[PBE0+SOC] ZnCd2BeTe4 (R3m, no. 160), +3% (0001) biaxial strain: theoretical Eg (direct) = 2.175 eV, strain energy per atom = 13.19 meV/atom, average in-plane stress (tensile positive) = 2.240 GPa
[HSEsol] AlAg2BSe4 (I-4, no. 82): theoretical Eg (direct) = 2.299 eV
[r²SCAN] Al3BN2P2 (P-4m2, no. 115), +0.8% (001) biaxial strain: theoretical Eg (direct) = 0.874 eV
[DD-r2SCANH] Zn3TeS2 (I2_12_12_1, no. 24): theoretical Eg (direct) = 2.247 eV